First-principles data

- I2O15S4 (P1): r2SCAN+rVV10 vibrational free energy F_vib at T = 50 K 91 meV/atom, vibrational free energy F_vib at T = 100 K 89 meV/atom, vibrational free energy F_vib at T = 200 K 78 meV/atom, vibrational free energy F_vib at T = 298 K 61 meV/atom, vibrational free energy F_vib at T = 600 K -23 meV/atom, vibrational free energy F_vib at T = 1000 K -185 meV/atom
- AlCCe3 (Pm-3m): r²SCAN vibrational free energy F_vib at T = 50 K 27 meV/atom, vibrational free energy F_vib at T = 100 K 21 meV/atom, vibrational free energy F_vib at T = 200 K -3 meV/atom, vibrational free energy F_vib at T = 298 K -38 meV/atom, vibrational free energy F_vib at T = 600 K -188 meV/atom, vibrational free energy F_vib at T = 1000 K -446 meV/atom
- AgZnNiF6 (C2/c): r2SCAN+U vibrational free energy F_vib at T = 50 K 47 meV/atom, vibrational free energy F_vib at T = 100 K 44 meV/atom, vibrational free energy F_vib at T = 200 K 31 meV/atom, vibrational free energy F_vib at T = 298 K 9 meV/atom, vibrational free energy F_vib at T = 600 K -98 meV/atom, vibrational free energy F_vib at T = 1000 K -299 meV/atom
- Cr2O9Sr3Ti (C2): r2SCAN+U vibrational free energy F_vib at T = 50 K 62 meV/atom, vibrational free energy F_vib at T = 100 K 60 meV/atom, vibrational free energy F_vib at T = 200 K 51 meV/atom, vibrational free energy F_vib at T = 298 K 34 meV/atom, vibrational free energy F_vib at T = 600 K -55 meV/atom, vibrational free energy F_vib at T = 1000 K -229 meV/atom
- CdIn4P4Se (R3m): r2SCAN+rVV10 vibrational free energy F_vib at T = 50 K 34 meV/atom, vibrational free energy F_vib at T = 100 K 29 meV/atom, vibrational free energy F_vib at T = 200 K 9 meV/atom, vibrational free energy F_vib at T = 298 K -22 meV/atom, vibrational free energy F_vib at T = 600 K -158 meV/atom, vibrational free energy F_vib at T = 1000 K -397 meV/atom
- BSi2Ti6 (P-62m): r²SCAN vibrational free energy F_vib at T = 50 K 53 meV/atom, vibrational free energy F_vib at T = 100 K 52 meV/atom, vibrational free energy F_vib at T = 200 K 44 meV/atom, vibrational free energy F_vib at T = 298 K 27 meV/atom, vibrational free energy F_vib at T = 600 K -65 meV/atom, vibrational free energy F_vib at T = 1000 K -244 meV/atom
- Na10Sn12Sr (I-43m): r²SCAN vibrational free energy F_vib at T = 50 K 18 meV/atom, vibrational free energy F_vib at T = 100 K 11 meV/atom, vibrational free energy F_vib at T = 200 K -19 meV/atom, vibrational free energy F_vib at T = 298 K -60 meV/atom, vibrational free energy F_vib at T = 600 K -230 meV/atom, vibrational free energy F_vib at T = 1000 K -516 meV/atom
- Ba4IrO6 (R-3c): r²SCAN vibrational free energy F_vib at T = 50 K 44 meV/atom, vibrational free energy F_vib at T = 100 K 41 meV/atom, vibrational free energy F_vib at T = 200 K 25 meV/atom, vibrational free energy F_vib at T = 298 K 0.0 meV/atom, vibrational free energy F_vib at T = 600 K -117 meV/atom, vibrational free energy F_vib at T = 1000 K -330 meV/atom
- hexagonal GaTe (P63/mmc): r2SCAN+rVV10 vibrational free energy F_vib at T = 50 K 24 meV/atom, vibrational free energy F_vib at T = 100 K 17 meV/atom, vibrational free energy F_vib at T = 200 K -8 meV/atom, vibrational free energy F_vib at T = 298 K -45 meV/atom, vibrational free energy F_vib at T = 600 K -202 meV/atom, vibrational free energy F_vib at T = 1000 K -470 meV/atom
- Rb2SrP2O7 (C2/c): r²SCAN vibrational free energy F_vib at T = 50 K 76 meV/atom, vibrational free energy F_vib at T = 100 K 73 meV/atom, vibrational free energy F_vib at T = 200 K 59 meV/atom, vibrational free energy F_vib at T = 298 K 37 meV/atom, vibrational free energy F_vib at T = 600 K -62 meV/atom, vibrational free energy F_vib at T = 1000 K -247 meV/atom
- As2Br12Cs5 (R-3m): r2SCAN+rVV10 vibrational free energy F_vib at T = 50 K 14 meV/atom, vibrational free energy F_vib at T = 100 K 4 meV/atom, vibrational free energy F_vib at T = 200 K -31 meV/atom, vibrational free energy F_vib at T = 298 K -78 meV/atom, vibrational free energy F_vib at T = 600 K -267 meV/atom, vibrational free energy F_vib at T = 1000 K -578 meV/atom
- NaCaAsO4 (Pnma): r²SCAN vibrational free energy F_vib at T = 50 K 67 meV/atom, vibrational free energy F_vib at T = 100 K 65 meV/atom, vibrational free energy F_vib at T = 200 K 56 meV/atom, vibrational free energy F_vib at T = 298 K 38 meV/atom, vibrational free energy F_vib at T = 600 K -51 meV/atom, vibrational free energy F_vib at T = 1000 K -225 meV/atom
- CLi2N2 (I4/mmm): r²SCAN vibrational free energy F_vib at T = 50 K 105 meV/atom, vibrational free energy F_vib at T = 100 K 104 meV/atom, vibrational free energy F_vib at T = 200 K 99 meV/atom, vibrational free energy F_vib at T = 298 K 87 meV/atom, vibrational free energy F_vib at T = 600 K 22 meV/atom, vibrational free energy F_vib at T = 1000 K -116 meV/atom
- ClO2PbSb (Cmcm): r²SCAN vibrational free energy F_vib at T = 50 K 41 meV/atom, vibrational free energy F_vib at T = 100 K 36 meV/atom, vibrational free energy F_vib at T = 200 K 17 meV/atom, vibrational free energy F_vib at T = 298 K -12 meV/atom, vibrational free energy F_vib at T = 600 K -141 meV/atom, vibrational free energy F_vib at T = 1000 K -370 meV/atom
- Bi2Co2NbSc (Pmn2_1): r²SCAN vibrational free energy F_vib at T = 50 K 32 meV/atom, vibrational free energy F_vib at T = 100 K 28 meV/atom, vibrational free energy F_vib at T = 200 K 10 meV/atom, vibrational free energy F_vib at T = 298 K -18 meV/atom, vibrational free energy F_vib at T = 600 K -149 meV/atom, vibrational free energy F_vib at T = 1000 K -382 meV/atom
- C2CsO6Pr (P-1): r²SCAN vibrational free energy F_vib at T = 50 K 95 meV/atom, vibrational free energy F_vib at T = 100 K 92 meV/atom, vibrational free energy F_vib at T = 200 K 80 meV/atom, vibrational free energy F_vib at T = 298 K 60 meV/atom, vibrational free energy F_vib at T = 600 K -31 meV/atom, vibrational free energy F_vib at T = 1000 K -202 meV/atom